Compound; Space group; Case; Method; Remark; Result
Sn₂Ni₃Pd₃; No. 47; point defect V_Pd⁰ (next to 6 Ni, 2 Pd and 4 Sn), calculated in a cell of 32 atoms; HSE06; -; average DOS within approximately ±0.4 eV of the Fermi level 0.387 states/eV per atom
PdCoV₆; No. 200; -; BLYP; -; average DOS within approximately ±0.4 eV of the Fermi level 1.282 states/eV per atom
Al₂Pd; No. 225; point defect Sb_Al, on 1 of 32 sublattice sites; HSE06; doubtful; average DOS within approximately ±0.4 eV of the Fermi level 0.279 states/eV per atom
Ca2Ir4ZnSi3; P-4m2; -; r2SCAN; -; average DOS within approximately ±0.4 eV of the Fermi level 0.330 states/eV per atom
MnAuZn6; P4/mmm; Ag substituting for Zn (next to 4 Mn and 8 Zn), 16.7% Ag; LDA; -; "average DOS within approximately ±0.4 eV of the Fermi level 0.383 states/eV per atom; DOS spin polarization near E_F -24.98 %; total spin moment m_s of the cell 3.109 μB; largest local spin magnetic moment μ_spin 3.016 μB"
L12 Ir₃Ta; -; point defect W_Ta, on 1 of 8 sublattice sites; LDA; -; average DOS within approximately ±0.4 eV of the Fermi level 0.403 states/eV per atom
Mo₃Ge₄Si₂; No. 12; point defect V_Ge⁰ (next to 3 Ge, 5 Mo and 2 Si), calculated in a cell of 27 atoms; r2SCAN; -; average DOS within approximately ±0.4 eV of the Fermi level 0.394 states/eV per atom
InVTi; No. 107; -; r2SCAN; -; "average DOS within approximately ±0.4 eV of the Fermi level 0.578 states/eV per atom; DOS spin polarization near E_F -34.09 %; Hill shear modulus 72.08 GPa; Hill-averaged Young's modulus 177.8 GPa; largest local spin magnetic moment μ_spin 1.829 μB; formation energy referenced to the I4/mmm phases of V₂In and Ti₂In -28.18 meV atom⁻¹"